Compound & Space group & Case & experiment & Method & Remark & Result \\
\hline
Ti3WCo8 & R3m & - & - & DFT-PBEsol & - & a-axis lattice constant 4.624 angstrom; unit-cell parameter c 22.65 angstrom; ρ 9.488 g/cm3; ⟨dNN⟩ 2.430 angstrom \\
Ga3InSeS3 & P3m1, No. 156 & +0.8% isotropic strain within the (0001) plane & - & DFT (LDA) & - & calculated bandgap energy 0.89 eV \\
Co2ZrSi2 & I4/mmm & - & - & DFT-PBE & - & calculated bandgap energy 0.00 eV \\
WO3 (tungstic oxide) & Pm-3m, No. 221 & - & - & DFT (LDA) & doubtful & lowest zone-center optical phonon frequency (negative if imaginary) -239.5 cm-1 \\
PbCdCs2Br6 & Fm-3m, No. 225 & +2% isotropic strain within the (001) plane & - & DFT-HSE06 & - & calculated minimum vertical band gap 3.470 eV \\
W4S5Se3 & P3m1 & - & - & GFN1-xTB (tight binding) & - & volume per atom 17.7 Å³/atom \\
Al5IrCo & Cm, No. 8 & - & - & DFT-PBEsol & - & formation energy -0.33 eV per atom \\
Ni3Pd2RuSi3 & Amm2, No. 38 & - & - & PET-OMat-S (machine-learned potential) & without LO-TO splitting & highest optical phonon frequency at Γ 392 cm-1 \\
Rb2GeSe3 & C2/m, No. 12 & - & - & DFT-PBEsol & - & min. Se–1NN distance 2.310 angstrom; maximum distance from Se to its first-shell neighbors 2.441 angstrom \\
PI3 (phosphorus(III) iodide) & R-3, No. 148 & - & PI3 (P63): static permittivity = 3.66 (293 K) & PBE+D3(BJ) & - & static εr 10.3 \\
Cu2CsF3 & Cmcm, No. 63 & - & - & DFT-PBEsol & - & ρ 5.333 g/cm3; ⟨dNN⟩ 2.157 angstrom; a-axis lattice constant 5.750 angstrom; b 13.41 angstrom; unit-cell parameter c 5.118 angstrom; mean first-shell distance at the F site 2.149 angstrom \\
Cu15Al4 & P4/mmm & +4.5% biaxial strain in the (001) plane & - & DFT (LDA) & - & electronic density of states near the Fermi level (within about 0.4 eV) 0.302 states/eV per atom; average of the two in-plane principal stresses (tension taken as positive) 2.124 GPa \\
PtNbSi2 & P4/mmm, No. 123 & - & - & PET-OMat-S (machine-learned potential) & - & bulk modulus B0 181 GPa \\
TiZr2HfO8 & I-42m, No. 121 & -1% isotropic strain within the (110) plane & - & DFT-PBE & - & calculated bandgap energy 3.45 eV \\
ordered In1.5Ga0.5O3 & R3, No. 146 & -1% isotropic strain within the (0001) plane & - & DFT-PBEsol & - & E_strained − E_unstrained 2.770 meV atom⁻¹; average of the two in-plane principal stresses (tension taken as positive) -3.512 GPa \\
PdIrGe & P-62m, No. 189 & - & - & DFT-PBE & - & a-axis lattice constant 6.475 angstrom; unit-cell parameter c 3.828 angstrom; ρ 13.30 g/cm3; ⟨dNN⟩ 2.510 angstrom \\